formula & symmetry & system & functional & remark & result \\
\hline
GaCoRuTa & F-43m, no. 216 & neutral tantalum antisite on the gallium site ($\mathrm{Ta_{Ga}}$), 32 atoms per supercell & PBEsol+DMFT & - & largest lasting moment of a d shell in the paramagnet 0.786 μB; largest instantaneous moment of a d shell 1.547 μB \\
BaSe2O5 & C2/c & neutral O vacancy (site 1 of 3), 32-atom cell, from the pure elements & MACE-MPA-0 (machine-learned potential) & doubtful: it includes the strain energy of another functional's geometry & formation energy 2.12 eV \\
sodium trifluorocuprate (001) & Pnma, no. 62 & 8.1-Å-thick slab & r²SCAN & doubtful: two programs disagree under PBEsol & net magnetic moment 0.20 μB per atom \\
CrB-type YGe (100) & - & 10.6-Å-thick slab & HSE & - & density of states within about 0.2 eV of the Fermi level 0.523 states/eV per atom \\
MnFe4CoNi2 & P2/m & neutral Mn-on-Co antisite, 32-atom cell & HSE & - & largest spin moment on one atom 3.652 μB \\
Ba2Au5Ag5 & Pmmm & Cs substituting for Ba (next to 12 Ag and 6 Au), 1 in 4 & MS-PBEl & - & density of states within about 0.4 eV of the Fermi level 0.356 states/eV per atom \\
Pt$_5$Zr$_3$ & P4/mmm, no. 123 & substitutional hafnium on the zirconium site ($\mathrm{Hf_{Zr}}$) (14-fold site), 1 out of 12 & r²SCAN & - & density of states within about 0.4 eV of the Fermi level 0.426 states/eV per atom \\
SnGe$_3$C$_2$ & P3m1, no. 156 & neutral germanium vacancy ($\mathrm{V_{Ge}}$) (site 1 of 3), 24 atoms per supercell & HSE & - & density of states within about 0.4 eV of the Fermi level 0.182 states/eV per atom \\
Pt3S2Te2Se2 & - & sheet & HSE & - & electron affinity 4.25 eV \\
Y4AsSe3 & Pm-3m & P substituting for Se, 1 in 12 & GGA-PBEsol & - & density of states within about 0.4 eV of the Fermi level 0.403 states/eV per atom \\
Sc5SiSeS4 & C2/m & - & r²SCAN & - & volume 20.3 Å³ per atom \\
YSr$_4$Se$_5$ & I4/m, no. 87 & substitutional tellurium on the selenium site ($\mathrm{Te_{Se}}$) (next to 4 Sr and 2 Y), 1 out of 15 & DFT-LDA & - & density of states within about 0.4 eV of the Fermi level 0.276 states/eV per atom \\